1. bare TiN(100), tris(dimethylamino)(methyl)silane adsorbed, 1.16 nm² cell: r²SCAN+rVV10 nearest-neighbour distance from the molecule's N to surface Ti 2.57 angstrom, Δd_max(Si–N)/d_0 upon adsorption 4 %, Bader net charge of the adsorbate -0.09 e